Formula, Space group, Functional, Remark, Electron effective mass [electron masses]
Ag₂InGaF₆, C2/m, MGGAC, -, 0.63
Rb₂YGaBr₆, R3̄, vdW-DF3-opt1, doubtful, 0.85
LiInS2, P3m1, LDA, doubtful, 0.56
PbCdSe₂, R3m, r²SCAN+rVV10, -, 0.28
Li₂ZnPbO₄, I4̄2m, TASK, -, 0.41
SrCa₃O₈, P2, PBEsol, -, 1.22
InSbS3, Cmc21, r²SCAN+D3(BJ)-ATM, -, 0.37
Ba₂SrH₃O₃Br₃, R3, LDA, -, 0.34
RbZnGaBr₆, P312, vdW-DF3-opt2, -, 0.54
Cd₂HgZnTe₄, P3m1, rMS-RPBEl, -, 0.04
K₃ScCl₆, R3̄, LDA, doubtful, 4.01
Ba3GeS5, P-43m, PBEsol, -, 0.66